{"formula": "Th2Ni17-type Lu2Fe17", "sg": "P63/mmc", "experimental value": "saturation moment per atom = 1.92 μB (mean moment per Fe atom)", "xc": "r2SCAN", "magnetization M [μ_B/atom]": 2.25}